Calculated properties

Crystal; Symmetry; Case; Method; Remark; Result
Ge; Fd3̄m, cubic; ordered alloy with Al substituting for 1 of 16 Ge atoms, electrically neutral F4̄3m cell of Ge₁₅Al, shear loading along [112̄] on (111), fully relaxed apart from the imposed shear; RPBE; -; "Cauchy shear stress at 21% shear strain 4.58 GPa; Cauchy shear stress at 24.5% shear strain 4.84 GPa; Cauchy shear stress at 28% shear strain 4.85 GPa; Cauchy shear stress at 31.5% shear strain 4.73 GPa"
TiAl; P4/mmm; L10 structure, in shear on (110) along [1-10], other stresses relaxed; r2SCAN meta-GGA; run without spin, though a magnetic state lies lower at the highest stress; "Cauchy shear stress at 21% shear strain 7.68 GPa; Cauchy shear stress at 22.5% shear strain 7.78 GPa; Cauchy shear stress at 24.5% shear strain 7.64 GPa; Cauchy shear stress at 28% shear strain 5.55 GPa"
MoS₂; P6₃/mmc, hexagonal; 2H structure, (101̄0)[1̄21̄0] shear strain applied, other strain components free to relax; optB88-vdW; past the first instability in r2SCAN+rVV10; "Cauchy shear stress at 17.5% shear strain 9.82 GPa; Cauchy shear stress at 19.2% shear strain 10.0 GPa; Cauchy shear stress at 21% shear strain 10.1 GPa; Cauchy shear stress at 24.5% shear strain 9.85 GPa"
TaC; Fm3̄m, cubic; sheared along [11̄0] on (110), cell otherwise free to relax; DFT (PBEsol); -; "Cauchy shear stress at 1.4% shear strain 4.84 GPa; Cauchy shear stress at 3.5% shear strain 11.6 GPa; Cauchy shear stress at 7% shear strain 21.6 GPa"
BaF₂; Fm3̄m, cubic; fluorite, sheared on the (001) plane in the [110] direction, all other stresses relaxed to zero; RPBE; -; "Cauchy shear stress at 1.4% shear strain 0.27 GPa; Cauchy shear stress at 3.5% shear strain 0.68 GPa; Cauchy shear stress at 7% shear strain 1.33 GPa; Cauchy shear stress at 10.5% shear strain 1.93 GPa; Cauchy shear stress at 14% shear strain 2.44 GPa; Cauchy shear stress at 17.5% shear strain 2.83 GPa"
InAs; F4̄3m, cubic; sheared along [100] on (001), cell otherwise free to relax; r2SCAN meta-GGA; -; "Cauchy shear stress at 1.4% shear strain 0.53 GPa; Cauchy shear stress at 3.5% shear strain 1.35 GPa; Cauchy shear stress at 7% shear strain 2.68 GPa; Cauchy shear stress at 10.5% shear strain 3.99 GPa; Cauchy shear stress at 14% shear strain 5.24 GPa; Cauchy shear stress at 17.5% shear strain 6.40 GPa"
GaSb; F4̄3m, cubic; constant hydrostatic P = −2 GPa, (111)[112̄] shear, other σ_ij relaxed, stress and strain referenced to the state under P alone; RPBE; -; "Cauchy shear stress at 21% shear strain 3.15 GPa; Cauchy shear stress at 24.5% shear strain 3.37 GPa; Cauchy shear stress at 28% shear strain 3.51 GPa; Cauchy shear stress at 31.5% shear strain 3.57 GPa; Cauchy shear stress at 35% shear strain 3.58 GPa; Cauchy shear stress at 38.5% shear strain 3.55 GPa"
PtCoO2; R-3m; delafossite structure, in shear on (0001) along [0-110], other stresses relaxed; r2SCAN meta-GGA; run without spin, though a magnetic state lies lower at the highest stress; "Cauchy shear stress at 1.4% shear strain 1.19 GPa; Cauchy shear stress at 3.5% shear strain 3.00 GPa; Cauchy shear stress at 7% shear strain 6.09 GPa; Cauchy shear stress at 10.5% shear strain 9.34 GPa; Cauchy shear stress at 14% shear strain 12.8 GPa; Cauchy shear stress at 17.5% shear strain 16.5 GPa"
NbP; I4₁md, tetragonal; NbAs-type crystal, [110] shear loading on (001), cell otherwise free to relax; r2SCAN meta-GGA; -; "Cauchy shear stress at 21% shear strain 17.3 GPa; Cauchy shear stress at 24.5% shear strain 17.1 GPa; Cauchy shear stress at 28% shear strain 15.3 GPa"
ZrSi2; Cmcm; C49 structure, axes c < a < b, in shear on (010) along [100], other stresses relaxed; RPBE; -; "Cauchy shear stress at 1.4% shear strain 1.47 GPa; Cauchy shear stress at 3.5% shear strain 3.64 GPa; Cauchy shear stress at 7% shear strain 7.04 GPa; Cauchy shear stress at 10.5% shear strain 9.98 GPa; Cauchy shear stress at 14% shear strain 12.3 GPa; Cauchy shear stress at 17.5% shear strain 13.7 GPa"
RuO₂; P4₂/mnm, tetragonal; rutile-type structure, shear on (001) along [010], other stresses relaxed; r2SCAN meta-GGA; -; "Cauchy shear stress at 35.9% shear strain 34.5 GPa; Cauchy shear stress at 36.8% shear strain 31.9 GPa; Cauchy shear stress at 38.5% shear strain -7.92 GPa"
Co; P6₃/mmc, hexagonal; sheared along [1̄21̄0] on (101̄0), cell otherwise free to relax; DFT (PBEsol); -; "Cauchy shear stress at 1.4% shear strain 1.56 GPa; Cauchy shear stress at 3.5% shear strain 3.84 GPa; Cauchy shear stress at 7% shear strain 7.02 GPa; Cauchy shear stress at 10.5% shear strain 9.11 GPa; Cauchy shear stress at 12.2% shear strain 9.46 GPa; Cauchy shear stress at 14% shear strain 9.32 GPa"
Ga₂O₃; R3̄c, rhombohedral; corundum structure, (0001)[21̄1̄0] shear, all other stress components relaxed; r2SCAN meta-GGA; -; "Cauchy shear stress at 15.1% shear strain 9.81 GPa; Cauchy shear stress at 15.8% shear strain 9.74 GPa; Cauchy shear stress at 16.2% shear strain 9.61 GPa; Cauchy shear stress at 16.6% shear strain 9.22 GPa; Cauchy shear stress at 17.5% shear strain 3.16 GPa"
MgAl₂O₄; Fd3̄m, cubic; spinel structure, shear on (111) along [112̄], other stresses relaxed; DFT (PBEsol); past the first instability in r2SCAN; Cauchy shear stress at 52.5% shear strain 21.7 GPa
Pd2Si; P-62m; Fe2P-type structure, in shear on (01-10) along [0001], other stresses relaxed; RPBE; -; "Cauchy shear stress at 1.4% shear strain 1.26 GPa; Cauchy shear stress at 3.5% shear strain 3.12 GPa; Cauchy shear stress at 7% shear strain 6.07 GPa"
NiAl₃; Pnma, orthorhombic; cementite-type structure, axes c < a < b, in shear on (010) along [001], other stresses relaxed; r2SCAN meta-GGA; -; "Cauchy shear stress at 1.4% shear strain 1.27 GPa; Cauchy shear stress at 3.5% shear strain 3.15 GPa; Cauchy shear stress at 7% shear strain 5.89 GPa; Cauchy shear stress at 10.5% shear strain 7.71 GPa; Cauchy shear stress at 14% shear strain 8.93 GPa; Cauchy shear stress at 15.8% shear strain 9.20 GPa"
CoSi2; Fm-3m; fluorite-type structure, in shear on (110) along [001], other stresses relaxed; DFT (PBEsol); -; "Cauchy shear stress at 1.4% shear strain 1.34 GPa; Cauchy shear stress at 3.5% shear strain 3.28 GPa; Cauchy shear stress at 7% shear strain 6.00 GPa; Cauchy shear stress at 10.5% shear strain 7.86 GPa"
NiGe; Pnma; MnP-type structure, axes b < a < c, in shear on (010) along [001], other stresses relaxed; RPBE; -; "Cauchy shear stress at 1.4% shear strain 0.96 GPa; Cauchy shear stress at 3.5% shear strain 2.30 GPa; Cauchy shear stress at 7% shear strain 3.98 GPa; Cauchy shear stress at 8.8% shear strain 4.39 GPa; Cauchy shear stress at 10.5% shear strain 4.57 GPa; Cauchy shear stress at 11% shear strain 4.55 GPa"
LiF; Fm3̄m, cubic; sheared along [110] on (001), cell otherwise free to relax; RPBE; -; "Cauchy shear stress at 1.4% shear strain 0.80 GPa; Cauchy shear stress at 3.5% shear strain 1.97 GPa; Cauchy shear stress at 7% shear strain 3.84 GPa; Cauchy shear stress at 10.5% shear strain 5.44 GPa; Cauchy shear stress at 14% shear strain 6.63 GPa; Cauchy shear stress at 15.8% shear strain 6.96 GPa"
TaSi2; P6222; C40 structure, in shear on (0001) along [-12-10], other stresses relaxed; r2SCAN meta-GGA; -; "Cauchy shear stress at 20% shear strain 22.6 GPa; Cauchy shear stress at 20.5% shear strain 22.6 GPa; Cauchy shear stress at 21% shear strain 22.5 GPa; Cauchy shear stress at 21.4% shear strain 22.4 GPa; Cauchy shear stress at 21.9% shear strain 21.3 GPa; Cauchy shear stress at 22.8% shear strain 9.34 GPa"
BaTiO3; P4mm; tetragonal perovskite structure, in shear on (010) along [101], other stresses relaxed; RPBE; "in r2SCAN the structure is unstable, or nearly so, even before it's strained; the structure may change to another form before the highest stress"; "Cauchy shear stress at 1.92% shear strain 0.42 GPa; Cauchy shear stress at 2.4% shear strain 0.76 GPa; Cauchy shear stress at 3.5% shear strain 1.49 GPa; Cauchy shear stress at 5.2% shear strain 2.53 GPa; Cauchy shear stress at 7% shear strain 3.35 GPa; Cauchy shear stress at 8.8% shear strain 3.81 GPa"
Pt₂Si; I4/mmm, tetragonal; sheared along [100] on (011), cell otherwise free to relax; r2SCAN meta-GGA; -; "Cauchy shear stress at 1.4% shear strain 1.53 GPa; Cauchy shear stress at 3.5% shear strain 3.82 GPa; Cauchy shear stress at 5.2% shear strain 5.74 GPa; Cauchy shear stress at 6.1% shear strain 6.70 GPa; Cauchy shear stress at 7% shear strain 7.66 GPa; Cauchy shear stress at 7.9% shear strain 8.53 GPa"
Rh2Si; Pnma; Co2Si-type structure, axes b < a < c, in shear on (010) along [001], other stresses relaxed; DFT (PBEsol); -; "Cauchy shear stress at 15.3% shear strain 11.0 GPa; Cauchy shear stress at 17.5% shear strain 10.6 GPa"
BAs; F4̄3m, cubic; constant hydrostatic P = −2 GPa, (111)[112̄] shear, other σ_ij relaxed, stress and strain referenced to the state under P alone; DFT (PBEsol); -; "Cauchy shear stress at 42% shear strain 18.4 GPa; Cauchy shear stress at 45.5% shear strain 18.3 GPa; Cauchy shear stress at 49% shear strain 18.4 GPa; Cauchy shear stress at 52.5% shear strain 18.2 GPa; Cauchy shear stress at 56% shear strain 18.0 GPa"